Calculated properties

## BaPdCdGa (#160), +2% uniaxial strain along [0001], other dimensions held
HSE06 results
remark: without LO-TO splitting
highest zone-center phonon frequency: 158 cm-1